DFT results

With vdW-DF2, we obtain for PH3 adsorbed on the clean Pd(111) surface (not dissociated, surface concentration 0.95E14 cm-2) a shortest bond from adsorbate P to surface Pd of 2.56 Å.